Calculated properties

[r2SCAN+rVV10] adsorbate-free Co(0001), gain peak (mostly the umbrella of CH3 bonded to C) in the infrared difference spectrum (after less before, reacting groups only, field normal to the surface, 20 cm-1 line width) of the step EtSH → SEt* + H* (EtSH dissociates at a bond to H), cell area 0.8 nm² (remark: such values missed their lab check in r2SCAN+rVV10; the product may have lower forms): harmonic wavenumber = 1384 cm-1
[HSE06 at r2SCAN's lattice] beta-Ga2O3 (space group C2/m), C on O's site, charge -1, at a 3-fold site of O, Cs symmetry, local vibrational mode: the 2nd highest of 2 (remark: its lab check passed, but had no case like this): harmonic wavenumber = 861 cm-1
[PBEsol at r2SCAN's lattice] β-Si3N4 (space group P63/m), P on Si's site next to Ti on Si's site, charge 0, C1 symmetry, local vibrational mode: the only one, mainly a stretch of N-P (remark: may lie within the host's longitudinal optical band): harmonic wavenumber = 1137 cm-1
[RPBE at r2SCAN's lattice] elemental silicon, Coᵢ-C_Si complex, charge 0, C2v symmetry, local vibrational mode: the highest of 3 found about its light atoms (remark: further local modes may be missing): harmonic wavenumber (64-site cell, one k-point) = 632 cm-1
[DFT (PBEsol)] hydroxylated monoclinic HfO2(-111), with 2.3 terminal OH and 2.3 bridging OH per nm², band of the antisymmetric C-H stretch of CH3 bonded to N (the higher in wavenumber of 2 such; 2 modes per cell) at the reacting site after the step O-H* + SiMe2(NMe2)2 → O-SiMe2(NMe2)* + HNMe2, 1.3 nm² cell (remark: such values missed their lab check in r2SCAN+rVV10; the product may have lower forms): harmonic wavenumber (intensity-weighted mean) = 3050 cm-1
[r2SCAN+rVV10] Si₀.₅Ge₀.₅(100)-(2×1) with the single dangling bond of every dimer atom passivated by H, band of the symmetric Mo-O stretch of O bonded to Mo (one mode per cell) at the reacting site after the step Si-H* + MoO2Cl2 → Si-MoO2Cl* + HCl, cell area 1.2 nm² (remark: one random arrangement of the alloy; the product may have lower forms): harmonic wavenumber = 1009 cm-1, harmonic wavenumber with D in place of H = 1009 cm-1
[RPBE at r2SCAN's lattice] 4H-carborundum, Cᵢ-Al_Si complex, 4H polytype, charge 0, Cs symmetry, local vibrational mode: the highest of 2, mainly a stretch of C-C: harmonic wavenumber = 1744 cm-1
[HSE06 at r2SCAN's lattice] alpha-quartz silicon dioxide, Oᵢ-S_O complex, charge +1, C1 symmetry, local vibrational mode: the only one, mainly a stretch of S-O, in a phonon gap (remark: its lab check passed, but had no case like this): harmonic wavenumber = 1030 cm-1
[RPBE at r2SCAN's lattice] monoclinic ZrO2 (space group P21/c), C on O's site next to Si on Zr's site, charge +2, at a 3-fold site of O, C1 symmetry, local vibrational mode: the 2nd highest of 2 (remark: its lab check passed, but had no case like this): harmonic wavenumber = 851 cm-1
[DFT (PBEsol)] adsorbate-free Cu(111), band of the twist of CH2 bonded to C and S (mixed with the rock of CH3 bonded to C; the higher in wavenumber of 2 such; one mode per cell) at the reacting site after the step EtSH → SEt* + H* (EtSH dissociates at a bond to H), cell area 0.9 nm² (remark: such values missed their lab check in r2SCAN+rVV10; the product may have lower forms): harmonic wavenumber = 1185 cm-1
[ωB97X-D3(BJ)] gaseous SiCl(SH)⁺, doublet, cation of: chloro(sulfanyl)silicon: harmonic wavenumber (mode 1 of 6 in ascending order) = 168 cm-1, harmonic wavenumber (mode 2 of 6 in ascending order) = 325 cm-1, harmonic wavenumber (mode 3 of 6 in ascending order) = 533 cm-1, harmonic wavenumber (mode 4 of 6 in ascending order) = 701 cm-1, harmonic wavenumber (mode 5 of 6 in ascending order) = 800 cm-1, harmonic wavenumber (mode 6 of 6 in ascending order) = 2694 cm-1
[rev-vdW-DF2] hydroxylated wurtzite ZnO(10-10), with 3.0 terminal OH, 3.0 bridging OH and 3.0 H2O per nm², band of the O-H stretch of OH bonded to Zn (4 modes per cell), 1.3 nm² cell (remark: such values missed their lab check in r2SCAN+rVV10): harmonic wavenumber (intensity-weighted mean) = 3679 cm-1
[PBEsol at r2SCAN's lattice] ordered Hf₀.₅Zr₀.₅O₂ (space group Pc, No. 7), Hᵢ-Mg_Hf complex, polar orthorhombic phase, Hf and Zr in alternate (001) planes, charge -1, C1 symmetry, local vibrational mode: the highest of 2, mainly a stretch of O-H: harmonic wavenumber = 3448 cm-1
[ωB97X-D3(BJ)] gaseous SO2⁻, doublet, anion of: sulfur dioxide: harmonic wavenumber (mode 1 of 3 in ascending order) = 472 cm-1, harmonic wavenumber (mode 2 of 3 in ascending order) = 1048 cm-1, harmonic wavenumber (mode 3 of 3 in ascending order) = 1148 cm-1
[rev-vdW-DF2] Ge(100)-(2×1) with 0.5 ML OH and 0.5 ML H (one of each on every dimer, OH all on one side of the row), band of the bend of GeH bonded to three Ge (6 modes per cell) at the reacting site before the step O-H* + HfCl4 → O-HfCl3* + HCl, cell area 1.3 nm²: harmonic wavenumber (intensity-weighted mean) = 509 cm-1
[rev-vdW-DF2] AlN(10-10), with one NH2 on each top Al and one H on each top N, band of the symmetric N-H stretch of weakly hydrogen-bonded NH2 bonded to Al (2 modes per cell) at the reacting site before the step N-H* + SiMe3(NMe2) → N-SiMe3* + HNMe2, 0.9 nm² cell: harmonic wavenumber (intensity-weighted mean) = 3332 cm-1
[ωB97X-D3(BJ)] gaseous BCl3⁻, doublet, anion of: boron trichloride: harmonic wavenumber (mode 1 of 6 in ascending order) = 218 cm-1, harmonic wavenumber (mode 2 of 6 in ascending order) = 218 cm-1, harmonic wavenumber (mode 3 of 6 in ascending order) = 322 cm-1, harmonic wavenumber (mode 4 of 6 in ascending order) = 515 cm-1, harmonic wavenumber (mode 5 of 6 in ascending order) = 711 cm-1, harmonic wavenumber (mode 6 of 6 in ascending order) = 712 cm-1
[r2SCAN+rVV10] hydroxylated α-Al₂O₃(0001) surface with 15.3 bridging OH groups per nm², band of the bend of OH bonded to two Al (the higher in wavenumber of 2 such; one mode per cell) at the reacting site before the step O-H* + SiH2Cl2 → O-SiH2Cl* + HCl, cell area 1.4 nm² (remark: such values missed their lab check in r2SCAN+rVV10): harmonic wavenumber = 924 cm-1, harmonic wavenumber with D in place of H = 699 cm-1
[ωB97X-D3(BJ)] gaseous AlHF2, name: difluorohydridoaluminium: harmonic wavenumber (mode 1 of 6 in ascending order) = 263 cm-1, harmonic wavenumber (mode 2 of 6 in ascending order) = 501 cm-1, harmonic wavenumber (mode 3 of 6 in ascending order) = 664 cm-1, harmonic wavenumber (mode 4 of 6 in ascending order) = 780 cm-1, harmonic wavenumber (mode 5 of 6 in ascending order) = 926 cm-1, harmonic wavenumber (mode 6 of 6 in ascending order) = 2054 cm-1